BiAg2LiCl6 in R3, no. 146, neutral Vac_Ag (site 1 of 2), supercell of 30 atoms | PBEsol (remark: doubtful) | total spin moment per cell 0.345 μB | max. atomic spin moment m_s 0.049 μB
C-type La2O3, Cd_La (site 1 of 2), 1 of 16 replaced | r2SCAN | total spin moment per cell 1 μB | max. atomic spin moment m_s 0.139 μB
IrCa4 in Pm-3m, no. 221, Fe_Ir, 1 of 8 replaced | vdW-DF2 (remark: doubtful) | total spin moment per cell 2.67 μB
orthorhombic perovskite InYO3, Ti_In, 1 of 8 replaced | r2SCAN+D3(BJ) | total spin moment per cell 1 μB | max. atomic spin moment m_s 0.712 μB